Simulation summary

compound & symmetry & system & method & result \\
\hline
In3AlN2Sb2 & No. 25 & -0.8% uniaxial strain along [010] & DFT-PBEsol & DOS within ~0.2 eV of EF 0.361 states/eV per atom; E_strain 0.381 meV per atom; applied uniaxial stress (σ > 0 for tension) -0.515 GPa \\
CuSn2CdO4 & No. 6 & - & DFT (LDA) & DOS within ~0.2 eV of EF 0.144 states/eV per atom \\
AgInSe2 & R-3m & +2.4% uniaxial strain along [1-100] & optB88-vdW & DOS within ~0.2 eV of EF 0.260 states/eV per atom; Fermi-surface average of vF 3.745 10⁵ m/s; E_strain 1.129 meV per atom; applied uniaxial stress (σ > 0 for tension) 1.070 GPa \\
Cr2SeTe & P-3m1 & - & PW91 & DOS within ~0.2 eV of EF 0.404 states/eV per atom; spin polarisation of the electronic states near the Fermi level 93.00 %; largest atomic spin magnetic moment 4.105 Bohr magnetons \\
Ta2NbCN2 & No. 156 & - & optB88-vdW & DOS within ~0.2 eV of EF 0.401 states/eV per atom \\
KRbCr2O3 & No. 166 & - & vdW-DF-C09 & DOS within ~0.2 eV of EF 0.754 states/eV per atom; spin polarisation of the electronic states near the Fermi level 55.78 %; largest atomic spin magnetic moment 3.186 Bohr magnetons \\
Ti6GaSb & No. 187 & at 5 GPa & DFT-r2SCAN & DOS within ~0.2 eV of EF 0.904 states/eV per atom \\
TiSiGe & No. 22 & - & MS2 & DOS within ~0.2 eV of EF 0.352 states/eV per atom \\